Q: What does HSEsol give for HgAlSbS (space group R3m)?
A: The calculated direct band gap is 0.313 eV.

Task: estimate the HSE06+D3 result for C10H5ClS3 (space group P-1).
Answer: calculated direct band gap 2.083 eV and hole conductivity effective mass (directional harmonic mean) 4.944 m_0